Computed values

NO adsorbed on Al/Ru-terminated RuAl(110), surface cell area 1.01 nm²
functional: rev-vdW-DF2
remark: not checked against measurements
mean energy of adsorption per adsorbed species at 13.8 nm⁻² (more negative = stronger binding, zero = unbound): -1.99 eV